Simulation summary

DFT (r2SCAN) predicts that the (001) facet of SmAg2Si2 in I4/mmm (terminated by a half layer of Ag, with Si beneath) has a change in distance of the outermost Ag atoms from the slab midplane on relaxation of -0.43 Å. DFT (r2SCAN) predicts that the (10-1) facet of K4Mo2O6S2·3H2O in C2/c (terminated by a half layer of O, with a half layer of H, a half layer of O, O, H, a half layer of H, MoO, H, a half layer of O and K beneath) has a change in distance of the outermost O atoms from the slab midplane on relaxation of -0.14 Å. DFT (r2SCAN) gives the (001) facet of Ce3B2N4 in Immm (Ce-terminated, with 2 N beneath) a change in distance of the outermost Ce atoms from the slab midplane on relaxation of -0.18 Å. DFT (r2SCAN) predicts that the (010) facet of orthorhombic lanthanum scandium oxide (terminated by a half layer of LaO, with O beneath) has a change in distance of the outermost La atoms from the slab midplane on relaxation of -0.24 Å and a change in distance of the outermost O atoms from the slab midplane on relaxation of -0.03 Å. DFT (r2SCAN) predicts that the (021) surface of Zr2ZnN in Cmcm (ending in ZrZn over N) has a change in distance of the outermost Zr atoms from the slab midplane on relaxation of -0.02 Å and a change in distance of the outermost Zn atoms from the slab midplane on relaxation of -0.14 Å. DFT (r2SCAN) gives the (101) facet of La2Te4O11 in C2/c (Te-terminated, with O beneath) a change in distance of the outermost Te atoms from the slab midplane on relaxation of 0.02 Å. DFT (r2SCAN) gives the (10-10) facet of PrAuIn in P-62m (Pr-terminated, with Au beneath) a change in distance of the outermost Pr atoms from the slab midplane on relaxation of -0.21 Å. DFT (r2SCAN) gives the (100) facet of yttrium digermanate in P43212 (terminated by O (out of YGeO2), with a half layer of O, a half layer of O, YGeO (out of YGeO2) and Y beneath) a change in distance of the outermost O atoms from the slab midplane on relaxation of 0.07 Å. r2SCAN+rVV10 predicts that the (20-1) facet of Cd(H2PO3)2·H2O in P-1 (terminated by O (out of HO), with H (out of HO) and CdH2PO3 beneath) has a change in distance of the outermost O atoms from the slab midplane on relaxation of -0.48 Å. DFT (r2SCAN) gives the (10-10) facet of hexagonal potassium silicofluoride in P63mc (terminated by a half layer of K, with F beneath) a change in distance of the outermost K atoms from the slab midplane on relaxation of -0.32 Å. r2SCAN+rVV10 predicts that the (001) facet of V3O6(AsO4) in P-4m2 (terminated by 5 O, with V beneath) has a change in distance of the outermost O atoms from the slab midplane on relaxation of 0.03 Å. DFT (r2SCAN) gives the (110) facet of Ca3In2P4 in Pnnm (P-terminated, with In, Ca and P beneath) a change in distance of the outermost P atoms from the slab midplane on relaxation of -0.20 Å.